Calculated properties

Q: What does r2SCAN give for alpha-MnTe?
A: The field gradient Vzz (Mn) is -0.39 ×10²¹ V/m², the field gradient's asymmetry (Mn) is 0.00, the quadrupole coupling size (Mn) is 3.09 MHz, the highest NQR line (Mn) is 0.927 MHz, the field gradient Vzz (Te) is -4.17 ×10²¹ V/m² and the field gradient's asymmetry (Te) is 0.00.

Q: What does r2SCAN+rVV10 give for BaAg2SiTe3S [Cm]?
A: The field gradient Vzz (Si) is -1.49 ×10²¹ V/m², the field gradient's asymmetry (Si) is 0.50, the field gradient Vzz (S) is 9.77 ×10²¹ V/m², the field gradient's asymmetry (S) is 0.81, the quadrupole coupling size (S) is 16.4 MHz and the highest NQR line (S) is 9.05 MHz.

Task: estimate the r2SCAN result for Ti6FeTe2 [P-62m].
Answer: field gradient Vzz (Fe) 7.42 ×10²¹ V/m², field gradient's asymmetry (Fe) 0.00, field gradient Vzz (Te) -5.99 ×10²¹ V/m² and field gradient's asymmetry (Te) 0.00

Task: estimate the r2SCAN result for Sc6SiSe5 [C2/m].
Answer: field gradient Vzz (Si) 0.11 ×10²¹ V/m² and field gradient's asymmetry (Si) 0.67